Simulation summary

When CuPt-ordered In₀.₅Ga₀.₅As [R3m] is calculated with r2SCAN+rVV10, the formation energy is -0.4 eV/atom.
When BaAg [Pm3̄m] is calculated with DFT (r2SCAN), the formation energy is -0.2 eV/atom.
We ran r2SCAN+rVV10 on ZrGeSb [P4/nmm] and found that its formation energy is -0.7 eV/atom.
In experiments on CsNH2 (P4/nmm), the formation enthalpy is -118.4 kJ/mol (single crystal, 298 K). We ran r2SCAN+D3 on CsNH₂ [P2₁/m] and found that its formation energy is -0.4 eV/atom.
When YSbI₆ [P312] is calculated with PBE+D3, the formation energy is -0.9 eV/atom.
We ran DFT (r2SCAN) on Mg₅Ga₃ [I4/mcm] and found that its formation energy is -0.1 eV/atom.
We ran r2SCAN+rVV10 on Ba₂ZnBi₂ [Ibam] and found that its formation energy is -0.9 eV/atom.
We ran r2SCAN+rVV10 on CuSe₂Br [P2₁/c] and found that its formation energy is -0.2 eV/atom.